We ran TM on ZrPt2SSe5 [Cm] and found that its conduction-band effective mass is 0.61 mₑ.